Formula	Functional	Remark	net spin magnetic moment (q = -1) [Bohr magnetons]	net spin magnetic moment (q = -2) [Bohr magnetons]
Ir_Mo in free-standing monolayer 2H-MoSe2	hybrid DFT (HSE06)	may be a broken-symmetry spin state; such sites, shapes and spins missed their lab check	0.0	1